Computed values

According to B3LYP-D4/C-PCM with no outer waters, [YF4(OH)(H2O)2]2- in aqueous media (seven-coordinate pentagonal bipyramid, singlet spin state) has a largest harmonic wavenumber of 3826 cm⁻¹.
At the B3LYP-D4/C-PCM with no outer waters level, aqueous [Ru(C3H4N2)(H2O)5]²⁺ (octahedral, singlet, ligand bound by 1 ring N, protonated at ring N; ligand, in any protonation state: imidazole) shows a largest harmonic wavenumber of 3811 cm⁻¹.
According to B3LYP-D4/C-PCM with no outer waters, [SiO(C6H4O2)(OH)2]2- in aqueous media (tetrahedral, singlet, ligand bound by 1 phenolic O; ligand, in any protonation state: catecholate) has a largest harmonic wavenumber of 3819 cm⁻¹.
According to B3LYP-D4/C-PCM with no outer waters, [Fe(C6H5O7)(OH)(H2O)2]⁻ dissolved in water (octahedral, sextet, ligand bound by 1 alcohol O and 2 carboxyl O, protonated at carboxyl O; ligand, in any protonation state: citrate) has a largest harmonic wavenumber of 3825 cm⁻¹.
At the B3LYP-D4/C-PCM with no outer waters level, aqueous [CrO2F3(OH)]²⁻ (distorted octahedral, singlet) shows a largest harmonic wavenumber of 3718 cm⁻¹.
At the B3LYP-D4/C-PCM with no outer waters level, aqueous [Co(C2H6O7P2)(H2O)4] (octahedral, quartet, ligand bound by 2 phosphoryl O, protonated at alcohol O and phosphoryl O ×2; ligand, in any protonation state: 1-hydroxyethane-1,1-diphosphonate) shows a largest harmonic wavenumber of 3829 cm⁻¹.
At the B3LYP-D4/C-PCM with no outer waters level, La(H3SiO4)(H2O)7²⁺ (aq) (square antiprismatic, singlet, ligand bound by 1 O, protonated at O ×3; ligand, in any protonation state: silicate) shows a largest harmonic wavenumber of 3843 cm⁻¹.
At the B3LYP-D4/C-PCM with no outer waters level, the aqueous species CoF5(OH)³⁻ (high-spin octahedral, S = 2) (remark: a species may have a lower form) shows a largest harmonic wavenumber of 3790 cm⁻¹.
According to B3LYP-D4/C-PCM with no outer waters, [Sn(NH3)(OH)4(H2O)] in aqueous solution (distorted octahedral coordination, spin singlet) has a largest harmonic wavenumber of 3813 cm⁻¹.
At the B3LYP-D4/C-PCM with no outer waters level, [Ga(C2H5O7P2)(OH)(H2O)2]⁻ dissolved in water (trigonal bipyramidal, singlet, ligand bound by 2 phosphoryl O, protonated at alcohol O and phosphoryl O; ligand, in any protonation state: 1-hydroxyethane-1,1-diphosphonate) shows a largest harmonic wavenumber of 3810 cm⁻¹.
At the B3LYP-D4/C-PCM with no outer waters level, [WOF6]2- in aqueous media (seven-coordinate pentagonal bipyramid, singlet spin state) shows a largest harmonic wavenumber of 949 cm⁻¹.
According to B3LYP-D4/C-PCM with no outer waters, [Ru(C6H4O2)(H2O)4]+ in water (octahedral, doublet, ligand bound by 2 phenolic O; ligand, in any protonation state: catecholate) has a largest harmonic wavenumber of 3803 cm⁻¹.
According to B3LYP-D4/C-PCM with no outer waters, Pd(C2H7NO)(H2O)2²⁺ (aq) (square planar, singlet, ligand bound by 1 alcohol OH and 1 amine N, protonated at coordinated alcohol O; ligand, in any protonation state: ethanolamine) has a largest harmonic wavenumber of 3779 cm⁻¹.
At the B3LYP-D4/C-PCM with no outer waters level, [MoO3(C3H2O4)(H2O)]2- in aqueous media (distorted octahedral, singlet, ligand bound by 2 carboxyl O; ligand, in any protonation state: malonate) shows a largest harmonic wavenumber of 3822 cm⁻¹.
At the B3LYP-D4/C-PCM with no outer waters level, Cu(NH3)(H2O)4²⁺ (aq) (square pyramidal, doublet) shows a largest harmonic wavenumber of 3832 cm⁻¹.
At the B3LYP-D4/C-PCM with no outer waters level, [Cu(CH5N)(H2O)3]+ in water (roughly seesaw, singlet, ligand bound by 1 amine N; ligand, in any protonation state: methylamine) shows a largest harmonic wavenumber of 3845 cm⁻¹.
According to B3LYP-D4/C-PCM with no outer waters, Al(C6H5O2)(H2O)4²⁺ (aq) (octahedral, singlet, ligand bound by 1 phenolic O and 1 phenolic OH, protonated at coordinated phenolic O; ligand, in any protonation state: catecholate) has a largest harmonic wavenumber of 3803 cm⁻¹.
At the B3LYP-D4/C-PCM with no outer waters level, aqueous [Al(C6H6NO6)(H2O)2] (octahedral, singlet, ligand bound by 1 amine N and 3 carboxyl O; ligand, in any protonation state: nitrilotriacetate) shows a largest harmonic wavenumber of 3813 cm⁻¹.
According to B3LYP-D4/C-PCM with no outer waters, Sn(C3H4N2)(H2O)3²⁺ (aq) (distorted seesaw, singlet, ligand bound by 1 ring N, protonated at ring N; ligand, in any protonation state: pyrazole) has a largest harmonic wavenumber of 3812 cm⁻¹.
According to B3LYP-D4/C-PCM with no outer waters, [SnCl3(H2O)3]+ in water (distorted octahedral coordination, spin singlet) has a largest harmonic wavenumber of 3760 cm⁻¹.
At the B3LYP-D4/C-PCM with no outer waters level, In(HS)(H2O)5²⁺ (aq) (distorted octahedral, singlet; ligand, in any protonation state: sulfide) shows a largest harmonic wavenumber of 3801 cm⁻¹.
According to B3LYP-D4/C-PCM with no outer waters, [VOF5]2- in aqueous media (singlet octahedral complex) has a largest harmonic wavenumber of 982 cm⁻¹.
At the B3LYP-D4/C-PCM with no outer waters level, [Co(C5H7O2)(OH)(H2O)2] in aqueous solution (trigonal bipyramidal, quartet, ligand bound by 2 carbonyl O; ligand, in any protonation state: acetylacetonate) shows a largest harmonic wavenumber of 3833 cm⁻¹.
At the B3LYP-D4/C-PCM with no outer waters level, aqueous [MnF2(H2O)4] (octahedral, sextet) shows a largest harmonic wavenumber of 3836 cm⁻¹.
At the B3LYP-D4/C-PCM with no outer waters level, [Cu(C3H3N2)2]⁻ dissolved in water (linear, singlet, ligand bound by 2 ring N; ligand, in any protonation state: imidazole) shows a largest harmonic wavenumber of 3246 cm⁻¹.
According to B3LYP-D4/C-PCM with no outer waters, [Sr(C5H7O2)(H2O)6]+ in water (dodecahedral, singlet, ligand bound by 2 carbonyl O; ligand, in any protonation state: acetylacetonate) has a largest harmonic wavenumber of 3854 cm⁻¹.
At the B3LYP-D4/C-PCM with no outer waters level, Fe(NH3)(H2O)5²⁺ (aq) (high-spin octahedral, S = 2) shows a largest harmonic wavenumber of 3832 cm⁻¹.
According to B3LYP-D4/C-PCM with no outer waters, [MoF3(H2O)3] in aqueous solution (octahedrally coordinated, quartet spin state) has a largest harmonic wavenumber of 3805 cm⁻¹.
At the B3LYP-D4/C-PCM with no outer waters level, aqueous [Ru(C6H6O7)(H2O)4]⁺ (octahedral, doublet, ligand bound by 1 alcohol O and 1 carboxyl O, protonated at carboxyl O ×2; ligand, in any protonation state: citrate) shows a largest harmonic wavenumber of 3806 cm⁻¹.
According to B3LYP-D4/C-PCM with no outer waters, aqueous [GeF(OH)3(H2O)] (trigonal bipyramidal, singlet) has a largest harmonic wavenumber of 3799 cm⁻¹.
According to B3LYP-D4/C-PCM with no outer waters, [SnF(OH)(H2O)2] in aqueous solution (singlet seesaw complex) has a largest harmonic wavenumber of 3823 cm⁻¹.
At the B3LYP-D4/C-PCM with no outer waters level, [Fe(C5H7O2)(H2O)4]+ in water (octahedral, quintet, ligand bound by 2 carbonyl O; ligand, in any protonation state: acetylacetonate) shows a largest harmonic wavenumber of 3833 cm⁻¹.